DFT results

formula, symmetry, case, theory, remark, result
CoHf3Si3, C2/m, -, LAK, doubtful: it includes the strain energy of another functional's geometry, formation energy -0.74 eV/atom
AlAsGa5Sb5, Pm, "B_Ga (site 5 of 5), 1 out of 20", HSE06, -, calculated widest gap near the Fermi level 0.410 eV; calculated gap between filled and empty levels 0.410 eV
YAu8Al2, C2/m, "Zr substituting for Y, 1 in 4", r²SCAN, -, lattice constant a 13.93 Å; lattice constant b 4.277 Å; lattice constant c 7.500 Å; mean distance from the doped site to its 14 nearest neighbours 3.124 Å; change in volume per atom -0.949 %
Cr2Mg2O7, C2/m, "(110) face, 4.9 Å slab", HSEsol, -, magnetic moment 0.18 μB/atom